| formula | space group | system | method | remark | result |
|---|---|---|---|---|---|
| BaSi7N10 | Pc | - | r²SCAN | - | barrier height for polarisation switching, upper bound 274 meV atom⁻¹; upper limit on the depth of the polar energy well 228 meV atom⁻¹; upper bound on the theoretical polarization switching field 121 MV/cm; energy of the nonpolar reference structure relative to the polar phase 241 meV atom⁻¹ |
| VTiCa₂O₆ | P2₁/c | - | r2SCAN+U | - | formation energy per atom -3.19 eV atom⁻¹ |
| Ru2Al3 | I4/mmm | - | r²SCAN | - | temperature coefficient of resistivity at room temperature 0.40 % per K; specific electrical resistance at 77 K 0.91 μΩ cm; lowest 8 nm nanowire resistivity among the three axes at room temperature 15 μΩ cm; 300 K current-weighted mean free path of conduction electrons 22 nm; Drude relaxation time at room temperature 30 fs; electronic contribution to the thermal conductivity at room temperature (Wiedemann–Franz law) 87 W/m·K |
| Ir₂CaGe₂ | I4/mmm | - | r²SCAN | - | a-axis plasma energy 3.9 eV; Drude plasma energy ħω_p in the c direction 5.2 eV |
| Y₅La₁₁O₂₄ | C2 | conduction electrons | HSE06 with spin–orbit coupling | - | Seebeck coefficient at 900 K and a carrier concentration of 1e+18 cm⁻³ -573 μV/K; Seebeck coefficient at 900 K and a carrier concentration of 1e+19 cm⁻³ -376 μV/K; Seebeck coefficient at 900 K and a carrier concentration of 1e+20 cm⁻³ -189 μV/K; Seebeck coefficient at 900 K and a carrier concentration of 1e+21 cm⁻³ -37 μV/K |
| Ru₂EuAs₂ | I4/mmm | - | r²SCAN | - | single-axis rms displacement u_rms (Eu, 298 K) 0.095 Å; single-axis rms displacement u_rms (Ru, 298 K) 0.080 Å; single-axis rms displacement u_rms (As, 298 K) 0.081 Å |
| AlNb₄C₃ | P6₃/mmc | - | r²SCAN | - | free-carrier plasma frequency 3.1 eV; rms electron speed at EF 0.41 ×10⁶ m/s; density of states at the Fermi level for both spins 0.28 per eV per atom; electron-phonon coupling strength 0.38; λtr 0.40; energy below which phonons contribute 50% of the transport coupling constant λtr 25 meV |
| PdSi₄P₄ | P1 | - | r²SCAN | - | mean on-site interatomic force constant (IFC) for Pd 157 N/m; mean on-site interatomic force constant (IFC) for Si 202 N/m; mean on-site interatomic force constant (IFC) for P 209 N/m |
| C2H4AgN5O5 | Cc | - | r2SCAN+rVV10 and r2SCAN | - | C11 84.3 GPa; C12 33.2 GPa; C13 8.6 GPa; C22 30.9 GPa; C23 18.3 GPa; C33 33.7 GPa |
| SrZrGe2O7 | C2 | at 600 K | r²SCAN | - | median heat-carrier MFP 2.1 nm; median vg of heat-carrying phonons 2.6 km/s; median relaxation time τ of the heat carriers 0.86 ps |
| Ga₂SeS₂ | Imm2 | - | r²SCAN | - | average Ga vibrational frequency ωav 178 1/cm; average Se vibrational frequency ωav 147 1/cm; average S vibrational frequency ωav 263 1/cm |
| PdSm₂BaO₅ | P4/mbm | - | r²SCAN | 4f levels left out | ΔE_hull 0.0 meV atom⁻¹; ρ 7.92 g/cm^3 |